ThY₃C₄Cl₄ (Cm, monoclinic) by r2SCAN+rVV10, from the Fermi surface -> average plasma frequency ω_p 3.57 eV
B19 PtNb by r2SCAN, from the Fermi surface -> average plasma frequency ω_p 4.53 eV
InSrI (P-3m1, trigonal) by r2SCAN+rVV10, from the Fermi surface -> average plasma frequency ω_p 1.64 eV
ZrSc₃C₃ (Amm2, orthorhombic) by r2SCAN+rVV10, from the Fermi surface -> average plasma frequency ω_p 2.14 eV
Ba3Si4 (Immm) by r2SCAN+rVV10, from the Fermi surface -> average plasma frequency ω_p 2.76 eV
cubic Laves phase Cr₂Ti by r2SCAN, from the Fermi surface -> average plasma frequency ω_p 4.27 eV
Al₂Be₂Cu₂Co₃ (I4/mmm, tetragonal) by PBEsol, from the Fermi surface -> average plasma frequency ω_p 4.80 eV
In13N3 (P3m1) by r2SCAN+rVV10, from the Fermi surface -> average plasma frequency ω_p 5.66 eV
ReLu₄Te₂ (I4/mcm, tetragonal) by r2SCAN+rVV10, from the Fermi surface -> average plasma frequency ω_p 2.39 eV
SnTiHf (P6₃/mmc, hexagonal) by r2SCAN, from the Fermi surface -> average plasma frequency ω_p 1.60 eV
Pd₄RbS₂ (Cmmm, orthorhombic) by r2SCAN+rVV10, from the Fermi surface -> average plasma frequency ω_p 2.53 eV
Ta₃Te₂ (I4/mmm, tetragonal) by r2SCAN+rVV10, from the Fermi surface -> average plasma frequency ω_p 4.27 eV
Bi₂Ni (C2/m, monoclinic) by r2SCAN, from the Fermi surface -> average plasma frequency ω_p 4.11 eV
A15 IrV₃ (Pm-3n, cubic) by r2SCAN, from the Fermi surface -> average plasma frequency ω_p 3.93 eV
CuAcSb₂ (P4/nmm, tetragonal) by r2SCAN+rVV10, from the Fermi surface -> average plasma frequency ω_p 4.91 eV
Sc₃MgO₄ (Pm-3m, cubic) by r2SCAN, from the Fermi surface -> average plasma frequency ω_p 6.15 eV
lanthanum monochloride (LaCl) (R-3m, rhombohedral) by r2SCAN+rVV10, from the Fermi surface -> average plasma frequency ω_p 1.01 eV
Ta2Se (P4/nmm) by r2SCAN, from the Fermi surface -> average plasma frequency ω_p 2.77 eV
potarite (PdHg) (P4/mmm) by r2SCAN, from the Fermi surface -> average plasma frequency ω_p 6.69 eV
Ni₂Bi₇I₄ (C2/m, monoclinic) by r2SCAN+rVV10, from the Fermi surface -> average plasma frequency ω_p 2.23 eV
ThCo2Ir3 (P6/mmm) by r2SCAN, from the Fermi surface -> average plasma frequency ω_p 3.01 eV
Ti₂B₂C (R-3m, rhombohedral) by r2SCAN, from the Fermi surface -> average plasma frequency ω_p 3.83 eV
W₃KO₉ (P6/mmm, hexagonal) by r2SCAN, from the Fermi surface -> average plasma frequency ω_p 3.58 eV
Pt₃Te₂ (R-3m, rhombohedral) by r2SCAN, from the Fermi surface -> average plasma frequency ω_p 5.65 eV
Zn₃Au₂Ca (P6/mmm, hexagonal) by r2SCAN, from the Fermi surface -> average plasma frequency ω_p 6.45 eV
MnNiP (P-62m) by r2SCAN, from the Fermi surface -> average plasma frequency ω_p 1.87 eV
Pb₄Pt (P4/nbm, tetragonal) by r2SCAN+rVV10, from the Fermi surface -> average plasma frequency ω_p 4.87 eV
Cu₄KP₂ (R-3m, rhombohedral) by r2SCAN, from the Fermi surface -> average plasma frequency ω_p 4.06 eV
La2C2I (P3121) by r2SCAN, from the Fermi surface -> average plasma frequency ω_p 3.48 eV
Cs3CdIn8 (I-4m2) by r2SCAN+rVV10, from the Fermi surface -> average plasma frequency ω_p 2.15 eV
La₂CI (P6₃/mmc, hexagonal) by r2SCAN, from the Fermi surface -> average plasma frequency ω_p 2.80 eV
CaPt3O4 (Pm-3n) by r2SCAN, from the Fermi surface -> average plasma frequency ω_p 1.73 eV